Simulation summary

According to HSE06, Cr₃NbHf₂N₆ [P3m1] (at 5 GPa) has a DOS near EF (about ±0.4 eV) of 0.167 states/eV per atom, a spin polarization ratio near the Fermi energy of -34.94 % and a largest single-site spin moment (m_max) of 2.664 μB. At the HSE06 level, UPt₄B [P6/mmm] (+0.5% biaxial strain in the (11-20) plane) (remark: doubtful: the cells may be in different spin or electronic states, so their differences needn't come from the stated change) shows a DOS near EF (about ±0.4 eV) of 0.328 states/eV per atom, a spin polarization ratio near the Fermi energy of 15.60 %, a largest single-site spin moment (m_max) of 2.095 μB and a strain energy of -5.771 meV atom⁻¹.